{"compound": "LaMnRuSi2", "space_group": "No. 119", "method": "WC", "magnetization M [μB/atom]": 0.51}
{"compound": "manganese tungsten oxide(001) slab", "space_group": "No. 13", "system": "slab thickness = 10.0 Å", "method": "PW91", "magnetization M [μB/atom]": 0.83}
{"compound": "ordered FeSe0.5Te0.5(100) slab", "space_group": "No. 59", "system": "slab thickness = 3.9 Å", "method": "PBEsol", "remark": "doubtful", "magnetization M [μB/atom]": 0.56}
{"compound": "NiFe", "space_group": "No. 187", "method": "PBE", "magnetization M [μB/atom]": 1.50, "lab value": "Fe0.5Ni0.5 (alloy, Fm-3m): saturation moment per atom = 1.56 μB (single crystal, 300 K, disordered, volume magnetization)"}
{"compound": "Bh CoPt(11-20) slab", "system": "slab thickness = 5.4 Å", "method": "PBEsol", "magnetization M [μB/atom]": 1.17}
{"compound": "Sr3MgIrO6", "space_group": "No. 167", "method": "LDA", "magnetization M [μB/atom]": 0.07}
{"compound": "MnNiP(010) slab", "space_group": "No. 62", "system": "slab thickness = 6.9 Å", "method": "PBE", "magnetization M [μB/atom]": 0.83}
{"compound": "TaMn2Al(110) slab", "space_group": "No. 225", "system": "slab thickness = 8.4 Å", "method": "LDA", "magnetization M [μB/atom]": 0.63}
{"compound": "cobalt metal(311) slab", "space_group": "No. 225", "system": "slab thickness = 13.8 Å", "method": "PBEsol", "magnetization M [μB/atom]": 1.70}
{"compound": "YFeNi2Pt2", "space_group": "No. 38", "method": "PBEsol", "magnetization M [μB/atom]": 0.58}
{"compound": "CoMn(110) slab", "space_group": "No. 221", "system": "slab thickness = 9.9 Å", "method": "PBEsol", "magnetization M [μB/atom]": 1.98}
{"compound": "VP2O7", "space_group": "No. 4", "method": "WC", "magnetization M [μB/atom]": 0.10}
{"compound": "TiMn2B6", "space_group": "R-3m", "method": "r2SCAN+rVV10", "magnetization M [μB/atom]": 0.66}
{"compound": "manganese aluminum(110) slab", "space_group": "No. 123", "system": "slab thickness = 3.9 Å", "method": "LDA", "magnetization M [μB/atom]": 1.45}
{"compound": "CdNiO2(11-20) slab", "space_group": "No. 156", "system": "slab thickness = 9.8 Å", "method": "LDA", "magnetization M [μB/atom]": 0.48}
{"compound": "LaAgCoGe2(100) slab", "space_group": "No. 119", "system": "slab thickness = 8.4 Å", "method": "PBEsol", "magnetization M [μB/atom]": 0.16}
{"compound": "Fe7WNi2", "space_group": "No. 38", "method": "PBEsol", "magnetization M [μB/atom]": 1.50}
{"compound": "MgCoO2", "space_group": "No. 31", "method": "PBE+U", "remark": "not the ground state", "magnetization M [μB/atom]": 0.75}
{"compound": "lithium cobaltate(110) slab", "space_group": "No. 123", "system": "slab thickness = 4.2 Å", "method": "PBE+U", "magnetization M [μB/atom]": 0.97}
{"compound": "B2 CoFe", "space_group": "Pm-3m", "system": "(110) surface, 5.9 Å film", "method": "vdW-DF", "magnetization M [μB/atom]": 2.28}
{"compound": "Co3Pt2Cu3Al8", "space_group": "No. 25", "method": "SCAN", "magnetization M [μB/atom]": 0.14}
{"compound": "FeCo2", "space_group": "No. 164", "method": "PBEsol", "magnetization M [μB/atom]": 1.90}
{"compound": "Fe3NiSbAs7", "space_group": "No. 6", "method": "AM05", "magnetization M [μB/atom]": 0.07}
{"compound": "manganosite (manganous oxide)", "system": "(001) facet, slab thickness = 6.5 Å", "method": "optB88-vdW", "remark": "not the ground state", "magnetization M [μB/atom]": 2.42}